binary-encounter-Bethe (BEB) theory on G0W0 levels//ωB97X-D3(BJ) predicts that gaseous AlHI2 (name: hydridodiiodoaluminium) (remark: not checked against measurements) has a total cross section for ionization by electron impact at 10 eV of 0.00663 Å², a total cross section for ionization by electron impact at 12 eV of 1.36 Å², a total cross section for ionization by electron impact at 15 eV of 4.30 Å², a total cross section for ionization by electron impact at 20 eV of 8.20 Å², a total cross section for ionization by electron impact at 30 eV of 12.4 Å² and a total cross section for ionization by electron impact at 50 eV of 14.5 Å². LAK on r2SCAN geometries gives AlP (F-43m) with Zn on 1.56% of the Al sites (3.8×10²⁰ cm⁻³) (periodic array of neutral dopants, at the undoped r2SCAN lattice, no spin-orbit coupling) (remark: the same calculation in HSE06 missed its lab check) an optical effective mass m*$_{opt}$ (undoped host, rigid bands, same hole concentration) of 0.660 m₀ and an unscreened plasma energy E$_{p}$ for an equal density of holes in the frozen band structure of the undoped crystal of 0.891 eV. ωB97M-V/C-PCM//B3LYP-D4 gives the cleavage of the Zr–O bond of the zirconium silicate cluster model Zr(OSiH$_{3}$)$_{2}$(OH)-OSiH$_{3}$ by OH⁻ in water (hydrolysis reaction, 3 additional explicit waters, etchant concentration 1 mol/L) (remark: this method missed its lab check; the change with temperature is unreliable; the vibrations don't confirm a saddle; the metal has fewer neighbors than in many solids, so may react far more easily than its film; the metal may hold too few waters; ωB97M-V's barriers on metals are below measured ones; forms with a further bridge, which can be much lower, were left out) a base-10 logarithm of the per-bond Eyring rate in s⁻¹ at 80 °C and an etchant concentration of 1 mol L⁻¹ of 3.4. r2SCAN gives an interface-adjacent O vacancy for o-HfO$_{2}$(100) on a-SiO$_{2}$ (o-HfO$_{2}$, d = 3.0 Å from interface 2, 4 Hf neighbours) (remark: one site in one model; the defect moves or rebonds away from this site; a nearby site is lower; a lower state of another sort isn't counted; the same calculation in HSE06 missed its lab check) a (+2/0) charge transition level above the VBM of orthorhombic HfO$_{2}$ of 3.21 eV. r2SCAN+rVV10 on rev-vdW-DF2 geometries predicts that an ordered monolayer of the thiol C4H10S (R-SH → RS* + ½ H2, R = butyl) on bare tetragonal W2N(001), of the β-Mo2N type (remark: this kind of calculation missed its lab check) has a grafting density that minimizes the energy per molecule (candidates 3.64 and 5.46) of 3.64 molecules/nm². r2SCAN predicts that a V_As–2F complex near the Al$_{2}$O$_{3}$/Ga-terminated GaAs(001) interface (1.7 Å beneath interface 1 in GaAs, upper cation-terminated (001) GaAs–Al$_{2}$O$_{3}$ interface) (remark: one site in one model; the defect moves or rebonds away from this site; not checked against measurements) has a binding energy (positive if bound) relative to 2 separate atoms of interstitial F 8.4 Å into the GaAs (Fermi level at the CBM of GaAs) of 3.02 eV. rev-vdW-DF2 gives the step CHNH$_{2}$* → NH$_{2}$* + CH* on the (001) surface of η2-CuAl (b < c < a) with Al/Cu termination (remark: not checked against measurements) a Δ$_{r}$E for separately adsorbed species of -0.76 eV. TASK gives interstitial Zn near the interface of amorphous SiO2 on amorphous InGaZnO4 (model 2) (3.9 Å into the amorphous SiO2 from interface 2, bonded to 3 O at charge +2, unbonded at charge 0) (remark: one site in one model; not converged with the cell's size; its depth differs with its charge; the same calculation in HSE06 missed its lab check) an effective correlation energy U_eff at charge state +1 of 0.36 eV.